First-principles data

PBEsol on HSE06 bands+SOC gives n-type carriers in 1T-platinum disulphide (remark: The power factor isn't converged with the carriers' mesh of wavevectors) a m*_DOS (all valleys, 300 K) of 1.4 m_0, an effective DOS N_eff (T = 300 K) of 4.1 ×10¹⁹ per cm³, a model-predicted Seebeck coefficient α at a doping level of 1e18 cm⁻³ and T = 300 K of -450 μV K⁻¹, a calculated maximum power factor S²σ at T = 300 K of 59 μW/(cm K²), a high-frequency relative permittivity of 13.8 and a static dielectric constant of 14.9.